Simulation summary

crystal & space group & case & method & result \\
\hline
AlGaCu$_2$Se$_4$ & #82 & n-type carriers & HSE06 with spin–orbit coupling & highest power factor over relaxation time (with a coefficient of at least 100 microvolt per K, 600 K) 4.1 ×10¹⁰ W/(m K² s); highest power factor over relaxation time (with a coefficient of at least 100 microvolt per K, 900 K) 8.1 ×10¹⁰ W/(m K² s) \\
AgYBaSeS$_2$ & #63 & - & HSE06 & electronic permittivity 5.77; refractive index 2.40; birefringence 0.132; reflectance below the gap 0.170; electronic polarisability 22.2 Å³ per formula unit \\